Computed values

Formula & Space group & System & Functional & Result \\
\hline
Lu$_{2}$ScAlO$_{6}$ & P$\bar{6}$m2 & - & MACE-MPA-0 (machine-learned potential) & wavenumber of the lowest-lying optical phonon at the Brillouin zone centre (negative if imaginary) 71.26 cm-1 \\
Sc$_{3}$AlN$_{4}$ & C2/m & - & r²SCAN & average nearest-neighbor distance at the 6-coordinate Al site 2.162 Å \\
Rb$_{3}$CsCl$_{3}$I & Pm$\bar{3}$m & uniaxially strained by +1% along [110] & SevenNet-l3i5 (machine-learned potential) & volume 44 Å³ per atom \\
Hf$_{2}$TiSnS$_{8}$ & - & free-standing 2D crystal & r²SCAN & VBM depth below vacuum 6.6 eV \\
MnFe2CoNi8 & P4/mmm & -3% uniaxial strain along [001] & GGA-PBE & DOS near E$_{F}$ (about ±0.4 eV) 0.880 states/eV per atom; DOS spin polarization near E$_{F}$ -43.01 %; maximum site-projected spin moment 3.094 Bohr magnetons; strain energy per atom 5.360 meV per atom; σ$_{uniaxial}$ (tensile > 0) -4.821 GPa \\
AlGaAs$_{2}$ & Pm & - & GGA-PBEsol & m$_{e}$* 0.08 mₑ \\
Sn$_{3}$S$_{2}$Se & Immm & -1% equibiaxial strain in (100) & GGA-PBEsol & longest S–neighbour distance in the first coordination sphere 2.880 Å; lattice strain perpendicular to the (100) planes 0.789 % \\
Sc6Co2In & Immm & - & GGA-PBE & volume 20 Å³ per atom \\